First-principles data

| compound | system | functional | remark | result |
|---|---|---|---|---|
| polar orthorhombic (Pca21) Hf0.5Zr0.5O2 with uncompensated vacancies on 1.56% of the O sites | (111) film at +2% biaxial strain, one quasi-random Hf16Zr16O63 cell, uniform polarization reversal with the polar and spacer layers swapping roles | DFT (r2SCAN) | not checked against measurements; another path to the same state is lower | transition-state energy for polarization switching, relative to the initial polar state 56.4 meV per formula unit |
| polar orthorhombic (Pca21) HfO₂ with Y on 6.25% of the cation sites and compensating vacancies on 1.56% of the O sites | (111) film, equibiaxial strain -3%, one SQS realization (Hf₃₀Y₂O₆₃), lowest unconstrained path found for polarization switching in 32 f.u. | HSE06 on r²SCAN+rVV10 geometries | not checked against measurements; the path passes a structure below both polar states; the saddle is unconfirmed | transition-state energy for polarization switching, relative to the initial polar state 16.4 meV per formula unit |
| Sc/W co-substituted Pca2₁ HfO₂ (Sc on 6.25% of cation sites, W on 3.12% of cation sites) | fully relaxed, one Hf₂₉Sc₂WO₆₄ SQS, lowest unconstrained polarization switching pathway found for 32 f.u. | DFT (LDA) | not checked against measurements | transition-state energy for polarization switching, relative to the initial polar state 56.7 meV per formula unit |
| wurtzite ZnO with Na on 4.17% of the cation sites and Al on 4.17% of the cation sites | stress-free, one quasi-random Zn44Na2Al2O48 cell, lowest unconstrained path found for polarization reversal in 48 formula units | DFT (r2SCAN) | not checked against measurements | transition-state energy for polarization switching, relative to the initial polar state 53.5 meV per formula unit |
| wurtzite-structure AlN containing 12.5 at.% strontium and 12.5 at.% zirconium relative to total cations | fully relaxed, one Al₃₆Sr₆Zr₆N₄₈ SQS, lowest unconstrained polarization switching pathway found for 48 f.u. | DFT (r2SCAN) | not checked against measurements | transition-state energy for polarization switching, relative to the initial polar state 37.4 meV per formula unit |
| wurtzite-structure ZnO containing 8.33 at.% lithium and 8.33 at.% aluminum relative to total cations | zero stress, single Zn₄₀Li₄Al₄O₄₈ SQS, homogeneous polarization switching via the nonpolar h-BN-like phase | DFT (PBEsol) | not checked against measurements | transition-state energy for polarization switching, relative to the initial polar state 77.4 meV per formula unit; E_reversed − E_initial (dopants fixed in place) 0.1 meV per formula unit; half of the polarisation reversal 2P_s along the c-axis 85.4 μC/cm² |
| wurtzite-structure AlN containing 8.33 at.% calcium and 8.33 at.% zirconium relative to total cations | -1% biaxially strained (0001) film, disorder represented by a single Al₄₀Ca₄Zr₄N₄₈ SQS, concerted polarization flip through the flat-layered hexagonal structure | r²SCAN+rVV10 | not checked against measurements | transition-state energy for polarization switching, relative to the initial polar state 432.9 meV per formula unit; E_reversed − E_initial (dopants fixed in place) 16.8 meV per formula unit; half of the polarisation reversal 2P_s along the c-axis 127.6 μC/cm² |
| polar orthorhombic (Pca21) HfO2 with S on 6.25% of the anion sites | stress-free, Hf32O60S4 cell, uniform polarization reversal with the polar and spacer layers swapping roles | r²SCAN+rVV10 | not checked against measurements | transition-state energy for polarization switching, relative to the initial polar state 105.9 meV per formula unit; E_reversed − E_initial (dopants fixed in place) 77.9 meV per formula unit; half of the polarisation reversal 2P_s along the c-axis 53.2 μC/cm² |
| polar o-Hf₀.₇₅Zr₀.₂₅O₂ with 6.25% of the cations replaced by Ge | zero pressure, single Hf₂₃Zr₇Ge₂O₆₄ SQS realization, uniform (no nucleation or domain walls) switching via Pbcm with through-plane O displacement past the cations | HSE06 on r²SCAN+rVV10 geometries | not checked against measurements | transition-state energy for polarization switching, relative to the initial polar state 203.6 meV per formula unit |
| polar orthorhombic (Pca21) HfO2 with Sr on 6.25% of the cation sites and compensating vacancies on 3.12% of the O sites | (111) film at -2% biaxial strain, one quasi-random Hf30Sr2O62 cell, lowest unconstrained path found for polarization reversal in 32 formula units | DFT (LDA) | not checked against measurements; the path passes a structure below both polar states | transition-state energy for polarization switching, relative to the initial polar state 20.9 meV per formula unit |
| polar orthorhombic (Pca21) HfO₂ with Lu on 6.25% of the cation sites and compensating vacancies on 1.56% of the O sites | Hf₃₀Lu₂O₆₃ SQS (one configuration), (111) film strained biaxially by +2%, collective polarization reversal, o-t-o path | r²SCAN+rVV10 | not checked against measurements | transition-state energy for polarization switching, relative to the initial polar state 51.6 meV per formula unit; E_reversed − E_initial (dopants fixed in place) 9.5 meV per formula unit; half of the polarisation reversal 2P_s along the c-axis 44.5 μC/cm²; out-of-plane component of the spontaneous polarization (Ps) 25.3 μC/cm² |
| wurtzite GaN with Lu on 33.3% of the cation sites | (0001) film at 0% biaxial strain, one quasi-random Ga32Lu16N48 cell, lowest unconstrained path found for polarization reversal in 48 formula units | r²SCAN+rVV10 | not checked against measurements | transition-state energy for polarization switching, relative to the initial polar state 74.0 meV per formula unit |
| polar orthorhombic (Pca2_1) Hf₀.₅Zr₀.₅O₂, Sr on 3.12% of cation sites, compensating O vacancies on 1.56% of O sites, uncompensated O vacancies on 1.56% of O sites | zero pressure, single Zr₁₆Hf₁₅SrO₆₂ SQS realization, uniform (no nucleation or domain walls) switching via Pbcm with through-plane O displacement past the cations | HSE06 on r²SCAN+rVV10 geometries | not checked against measurements | transition-state energy for polarization switching, relative to the initial polar state 172.2 meV per formula unit |
| polar orthorhombic (Pca21) Hf₀.₅Zr₀.₅O₂ with Lu on 6.25% of the cation sites and compensating vacancies on 1.56% of the O sites | film orientation (001), biaxial strain +2%, one Hf₁₅Zr₁₅Lu₂O₆₃ SQS, switching path: uniform, polar ↔ spacer layer swap | HSE06 on r²SCAN+rVV10 geometries | not checked against measurements; the path passes a structure below both polar states; may be too low, as this method's own top may lie elsewhere | transition-state energy for polarization switching, relative to the initial polar state 8.8 meV per formula unit |
| polar orthorhombic (Pca21) HfO₂ with Eu on 6.25% of the cation sites and compensating vacancies on 1.56% of the O sites | fully relaxed, one Hf₃₀Eu₂O₆₃ SQS, lowest unconstrained polarization switching pathway found for 32 f.u. | DFT (LDA) | not checked against measurements | transition-state energy for polarization switching, relative to the initial polar state 47.4 meV per formula unit |
| wurtzite AlN with oxygen substituted on 6.25% of anion sites and a compensating cation-vacancy concentration of 2.08% of cation sites | (0001) film at +2% biaxial strain, Al47N45O3 cell, lowest unconstrained path found for polarization reversal in 48 formula units | DFT (LDA) | not checked against measurements | transition-state energy for polarization switching, relative to the initial polar state 75.1 meV per formula unit |